DFT results

Ba2RhIrGa6 (space group C2/m)
functional: r2SCAN
elastic tensor component C46: -23.9 GPa

La8Bi3AsTe4 (space group R-3m)
functional: r²SCAN+rVV10
elastic tensor component C11: 99.4 GPa
elastic tensor component C12: 30.9 GPa
elastic tensor component C13: 45.8 GPa
elastic tensor component C33: 81.1 GPa
elastic tensor component C44: 49.6 GPa
elastic tensor component C14: -22.1 GPa

Fe3Co5 (space group Im-3m)
functional: r2SCAN
elastic tensor component C11: 298 GPa
elastic tensor component C12: 154 GPa
elastic tensor component C44: 152 GPa

BaNiRhCu (space group R3m)
functional: r2SCAN
elastic tensor component C11: 186 GPa
elastic tensor component C12: 77.9 GPa
elastic tensor component C13: 22.7 GPa
elastic tensor component C33: 120 GPa
elastic tensor component C44: 9.0 GPa
elastic tensor component C14: 4.9 GPa

Mn6Co5Ga (space group Cmmm)
functional: r2SCAN
elastic tensor component C11: 293 GPa
elastic tensor component C12: 42.7 GPa
elastic tensor component C13: 106 GPa
elastic tensor component C22: 307 GPa
elastic tensor component C23: 114 GPa
elastic tensor component C33: 240 GPa

Ca8Mn3N8 (space group C2/m)
functional: r2SCAN
elastic tensor component C46: 2.1 GPa

AgAu2SnTe4 (space group I-42m)
functional: r²SCAN+rVV10
elastic tensor component C11: 62.8 GPa
elastic tensor component C12: 50.0 GPa
elastic tensor component C13: 50.5 GPa
elastic tensor component C33: 64.3 GPa
elastic tensor component C44: 17.4 GPa
elastic tensor component C66: 17.0 GPa

SnS2 (space group R-3m)
functional: r²SCAN+rVV10
elastic tensor component C11: 135 GPa
elastic tensor component C12: 35.6 GPa
elastic tensor component C13: 11.1 GPa
elastic tensor component C33: 28.3 GPa
elastic tensor component C44: 9.6 GPa
elastic tensor component C14: -1.2 GPa